Calculated properties

Q: What does HSE06 give for the (100) face of CPRu2Y (#63) (7.5 Å thin film)?
A: The DOS within ~0.2 eV of EF is 0.501 states/eV per atom.

Task: estimate the PBEsol result for the (110) face of BaInMgSr (#216) (8.8 Å thin film) (remark: doubtful).
Answer: DOS within ~0.2 eV of EF 0.967 states/eV per atom

Q: What does r2SCAN give for the Ag(Rh) defect in MnRh2Sc (#123) (1 out of 16)?
A: The DOS within ~0.4 eV of EF is 0.366 states/eV per atom, the near-EF spin polarization is 22.27 %, the total spin magnetic moment of the cell is 36.16 μB and the largest local magnetic moment (spin contribution) is 4.085 μB.

Q: What does HSE06 give for the (11-20) face of N3Nb2Ti (#187) (5.8 Å thin film)?
A: The electron work function is 4.01 eV.

Q: What does HSE12 give for C2Hf2N3Ti3 (#44)?
A: The DOS within ~0.4 eV of EF is 0.261 states/eV per atom.

Q: What does PBEsol+DMFT give for the (110) face of BiInNi (#216) (4.5 Å thin film)?
A: The largest persistent d-electron local moment in the paramagnet is 0.050 μB, the maximum instantaneous local moment of a d shell is 0.948 μB and the QP mass enhancement is 1.199.

Q: What does PBEsol+DMFT give for MgNi2Zr (#123)?
A: The largest persistent d-electron local moment in the paramagnet is 0.075 μB, the maximum instantaneous local moment of a d shell is 0.984 μB and the QP mass enhancement is 1.195.

Task: estimate the LDA result for the (0001) surface of Fe3As (P63/mmc) (10.5 Å film).
Answer: net magnetic moment μ 1.75 μB/atom

Q: What does r2SCAN give for the (100) face of Ge2LaMnPd (#119) (8.5 Å thin film)?
A: The DOS within ~0.2 eV of EF is 0.467 states/eV per atom, the near-EF spin polarization is 40.59 % and the largest local magnetic moment (spin contribution) is 3.906 μB.

Q: What does rVV10 give for the v(Pd)^{×} defect (site 1 of 2) in Pd3PtSe8 (#12) (vs. pure elements, 36 atoms/cell)?
A: The energy of formation is 1.83 eV.

Task: estimate the mTASK result for a 2D form of Hf4S4Se6Zr (#8) (1-layer slab).
Answer: E_vac − E_CBM 4.55 eV

Q: What does SCAN+rVV10 give for the (001) face of As2InPd7Sb2 (#12) (15.1 Å thin film) (remark: doubtful)?
A: The DOS within ~0.2 eV of EF is 0.420 states/eV per atom.

Q: What does PBEsol give for CSi4 (#141)?
A: The DOS within ~0.2 eV of EF is 0.103 states/eV per atom.

Task: estimate the rSCAN result for Ga6InP7 (#146) (remark: doubtful: the k-points may have missed a band edge, or a crossing of bands).
Answer: calculated max. energy gap near EF 1.965 eV and calculated energy of the lowest unoccupied state relative to the highest occupied state 1.965 eV

Task: estimate the r2SCAN+rVV10 result for the (110) face of Al5CoMn4 (#123) (7.8 Å thin film).
Answer: net magnetic moment μ 1.37 μB/atom

Q: What does mBEEF give for the Al(B) defect (6-fold site) in B3Ir (#194) (1 out of 54)?
A: The DOS within ~0.4 eV of EF is 0.398 states/eV per atom.

Q: What does r2SCAN give for AgNiZn4 (#12)?
A: The closest atom–atom distance is 2.458 Å.

Task: estimate the LDA result for the (110) face of Cl6Cs2MnTl (#225) (11.2 Å thin film).
Answer: DOS within ~0.2 eV of EF 0.207 states/eV per atom, near-EF spin polarization 100 % and largest local magnetic moment (spin contribution) 4.324 μB

Q: What does MACE-MPA-0 (machine-learned potential) give for H6K3Re (#225)?
A: The atomic volume is 15.3 Å³ per atom.

Q: What does WC give for CrLiO4Rb (#159)?
A: The calculated max. energy gap near EF is 2.965 eV and the calculated energy of the lowest unoccupied state relative to the highest occupied state is 2.965 eV.

Task: estimate the PBEsol result for the Pd(Fe)^{×} defect (site 4 of 4) in Fe15Pd (#221) (Fe-rich limit, 32-atom supercell).
Answer: energy of formation -0.13 eV

Q: What does SevenNet-0 (machine-learned potential) give for AgBi3Br2O4 (#38) (remark: without LO-TO splitting)?
A: The highest-frequency Γ mode without LO–TO splitting is 529 cm⁻¹.

Q: What does HSE06 give for the (010) face of Ba2SeTe (#59) (6.8 Å thin film)?
A: The calculated electronic band gap is 2.62 eV.

Q: What does TM give for BrCsO3 (#160)?
A: The calculated max. energy gap near EF is 4.576 eV and the calculated energy of the lowest unoccupied state relative to the highest occupied state is 4.576 eV.